Within PET-MAD-S 1.6 (machine-learned potential), CdSnSeTe in P3m1 is found to have a shear modulus (Hill average) of 6.04 GPa, a Young's modulus (Hill average) of 17.06 GPa, an elastic constant C11 of 52.99 GPa, an elastic constant C12 of 50.40 GPa, an elastic constant C13 of 15.39 GPa and an elastic constant C33 of 40.79 GPa.

ordered Ga₀.₅Al₀.₅Sb in P3m1, No. 156 was studied in MACE-MPA-0 (machine-learned potential), where its shear modulus (Hill average) equals 25.70 GPa, its Young's modulus (Hill average) equals 66.02 GPa, its elastic constant C11 equals 87.12 GPa, its elastic constant C12 equals 38.02 GPa, its elastic constant C13 equals 27.47 GPa and its elastic constant C33 equals 99.04 GPa.

Al₅Ag₃ in P4/mmm, No. 123 was studied in PET-OMAD-S (machine-learned potential), where its shear modulus (Hill average) equals 22.94 GPa, its Young's modulus (Hill average) equals 63.59 GPa, its elastic constant C11 equals 145.2 GPa, its elastic constant C12 equals 74.58 GPa, its elastic constant C13 equals 61.45 GPa and its elastic constant C33 equals 153.1 GPa.

AlGa₃In₂N₆ in Cm, No. 8 was studied in PET-OMat-S (machine-learned potential), where its shear modulus (Hill average) equals 87.02 GPa, its Young's modulus (Hill average) equals 218.6 GPa, its Poisson's ratio (Hill average) equals 0.256, its Vickers hardness (empirical estimate) equals 13.14 GPa, its longitudinal speed of sound in a polycrystal equals 6.695 km/s and its transverse speed of sound in a polycrystal equals 3.834 km/s.

In₄N₃F₃ in C2, No. 5 was studied in SevenNet-0 (machine-learned potential), where its shear modulus (Hill average) equals 40.08 GPa, its Young's modulus (Hill average) equals 106.8 GPa, its Poisson's ratio (Hill average) equals 0.333, its longitudinal speed of sound in a polycrystal equals 4.997 km/s, its transverse speed of sound in a polycrystal equals 2.502 km/s and its elastic Debye temperature equals 342.8 K.

Hf₄CN in P2/c, No. 13 was studied in SevenNet-0 (machine-learned potential), where its shear modulus (Hill average) equals 54.75 GPa and its Young's modulus (Hill average) equals 147.6 GPa.

ordered In₀.₅GaAl₀.₅S₃ in R3, No. 146 was studied in SevenNet-l3i5 (machine-learned potential), where its shear modulus (Hill average) equals 15.97 GPa, its Young's modulus (Hill average) equals 44.69 GPa, its elastic constant C11 equals 129.8 GPa, its elastic constant C12 equals 75.81 GPa, its elastic constant C13 equals 38.95 GPa and its elastic constant C33 equals 110.5 GPa.

rock salt GeS in Fm3̄m, No. 225 was studied in PBE, where its shear modulus (Hill average) equals 49.42 GPa, its Young's modulus (Hill average) equals 117.7 GPa, its elastic constant C11 equals 170.3 GPa, its elastic constant C12 equals 10.20 GPa and its elastic constant C44 equals 35.41 GPa.

Within SevenNet-l3i5+D3(BJ) (machine-learned potential), Al₄As₃Bi in P3m1, No. 156 is found to have a shear modulus (Hill average) of 22.74 GPa, a Young's modulus (Hill average) of 60.57 GPa, an elastic constant C11 of 90.15 GPa, an elastic constant C12 of 45.45 GPa, an elastic constant C13 of 39.65 GPa and an elastic constant C33 of 111.4 GPa.

Within GFN1-xTB (tight binding), ordered Ga₀.₇₅Al₀.₂₅As₀.₇₅Sb₀.₂₅ in Pmm2, No. 25 is found to have a shear modulus (Hill average) of 22.55 GPa, a Young's modulus (Hill average) of 60.00 GPa, a Poisson's ratio (Hill average) of 0.330, a Vickers hardness (empirical estimate) of 3.405 GPa, a longitudinal speed of sound in a polycrystal of 4.258 km/s and a transverse speed of sound in a polycrystal of 2.143 km/s.

Ta₂Nb₄C₃ in C2/m, No. 12 was studied in PET-OMAD-S (machine-learned potential), where its shear modulus (Hill average) equals 78.37 GPa, its Young's modulus (Hill average) equals 208.0 GPa, its Poisson's ratio (Hill average) equals 0.327, its longitudinal speed of sound in a polycrystal equals 5.436 km/s, its transverse speed of sound in a polycrystal equals 2.755 km/s and its elastic Debye temperature equals 383.8 K.

Within PET-OMat-S (machine-learned potential), NiPtGeSi in Pm, No. 6 is found to have a shear modulus (Hill average) of 51.08 GPa and a Young's modulus (Hill average) of 137.3 GPa.

Co₁₂Hf₂P₇ in P6̄, No. 174 was studied in SevenNet-0 (machine-learned potential), where its shear modulus (Hill average) equals 58.37 GPa, its Young's modulus (Hill average) equals 160.9 GPa, its elastic constant C11 equals 295.1 GPa, its elastic constant C12 equals 184.7 GPa, its elastic constant C13 equals 186.1 GPa and its elastic constant C33 equals 276.0 GPa.

Within MACE-MPA-0 (machine-learned potential), Bi2FeScO6 in R3 is found to have a shear modulus (Hill average) of 42.57 GPa, a Young's modulus (Hill average) of 112.7 GPa, an elastic constant C11 of 199.4 GPa, an elastic constant C12 of 106.8 GPa, an elastic constant C13 of 53.90 GPa and an elastic constant C33 of 154.5 GPa.

ordered Cd₀.₅Zn₀.₅S in Pmc2₁, No. 26 was studied in PET-MAD-S 1.6 (machine-learned potential), where its shear modulus (Hill average) equals 22.30 GPa, its Young's modulus (Hill average) equals 60.23 GPa, its Poisson's ratio (Hill average) equals 0.351, its longitudinal speed of sound in a polycrystal equals 4.639 km/s, its transverse speed of sound in a polycrystal equals 2.225 km/s and its elastic Debye temperature equals 264.6 K.

Within MACE-MPA-0 (machine-learned potential), Y₂Sc₃N₅ in Immm, No. 71 is found to have a shear modulus (Hill average) of 143.0 GPa and a Young's modulus (Hill average) of 341.9 GPa.

PdCs₂C₂ in P3̄m1, No. 164 was studied in PBE, where its shear modulus (Hill average) equals 11.52 GPa, its Young's modulus (Hill average) equals 30.40 GPa, its elastic constant C11 equals 29.16 GPa, its elastic constant C12 equals 15.14 GPa and its elastic constant C13 equals 8.64 GPa.

Within PBEsol, Sn₂PbSrO₆ in Pmm2, No. 25 is found to have a shear modulus (Hill average) of 78.42 GPa, a Young's modulus (Hill average) of 199.2 GPa, a Poisson's ratio (Hill average) of 0.270, a longitudinal speed of sound in a polycrystal of 5.705 km/s and a transverse speed of sound in a polycrystal of 3.201 km/s.

Within MACE-MPA-0 (machine-learned potential), PbHgSSe in P4/mmm is found to have a shear modulus (Hill average) of 19.51 GPa, a Young's modulus (Hill average) of 50.90 GPa, an elastic constant C11 of 78.88 GPa, an elastic constant C12 of 40.27 GPa, an elastic constant C13 of 24.48 GPa and an elastic constant C33 of 61.46 GPa.

Within PET-OMat-S (machine-learned potential), FeMn₂Te₃ in R32, No. 155 is found to have a shear modulus (Hill average) of 24.90 GPa, a Young's modulus (Hill average) of 59.46 GPa, an elastic constant C11 of 68.52 GPa, an elastic constant C12 of 24.43 GPa, an elastic constant C13 of 15.82 GPa and an elastic constant C33 of 48.65 GPa.

Within PET-OMAD-S (machine-learned potential), In₇P₅As₂ in C2, No. 5 (ordered, space group C2, 48% unlike pairs) is found to have a shear modulus (Hill average) of 29.69 GPa, a Young's modulus (Hill average) of 76.74 GPa, a Poisson's ratio (Hill average) of 0.292, a Vickers hardness (empirical estimate) of 4.483 GPa, a longitudinal speed of sound in a polycrystal of 4.489 km/s and a transverse speed of sound in a polycrystal of 2.431 km/s.

Ba2SnZrO6 in P4/mmm was studied in rigid-ion Morse (force field), where its shear modulus (Hill average) equals 99.09 GPa, its Young's modulus (Hill average) equals 248.2 GPa, its elastic constant C11 equals 324.9 GPa, its elastic constant C12 equals 88.78 GPa, its elastic constant C13 equals 90.35 GPa and its elastic constant C33 equals 315.0 GPa.

Within PBE+D3(BJ), ordered Mg₀.₅Zn₀.₅Cl₂ in P2/m, No. 10 is found to have a shear modulus (Hill average) of 12.50 GPa, a Young's modulus (Hill average) of 31.92 GPa and a Poisson's ratio (Hill average) of 0.277.

Within PBE, CsRbSnCl6 in F-43m is found to have a shear modulus (Hill average) of 4.69 GPa, a Young's modulus (Hill average) of 12.02 GPa, an elastic constant C11 of 14.16 GPa, an elastic constant C12 of 6.74 GPa and an elastic constant C44 of 5.48 GPa.